DFT results

Q: What does r²SCAN on r²SCAN+rVV10 geometries give for a Hf atom (in C8H18HfO2; bonded to 2 O, and to 3 O of the surface) of the adsorbed product of the step O-H* + O-Hf(OtBu)3* → (O)2Hf(OtBu)2* + tBuOH (earlier: Hf(OtBu)4 binds at O-H and loses OtBu as tBuOH) on hydroxylated monoclinic HfO2(-111), with 2.3 terminal OH and 2.3 bridging OH per nm² (coverage 0.76 per nm²) (remark: the product may have lower forms)?
A: The Bader atomic charge q(Hf) in the electronic ground state is 2.53 e, the atoms-in-molecules (AIM) charge on Hf with the core vacancy present and its charge counted is 2.66 e and the change in adsorbate Bader electron population from the ground state to the core-hole state (overestimates electron transfer) is 0.52.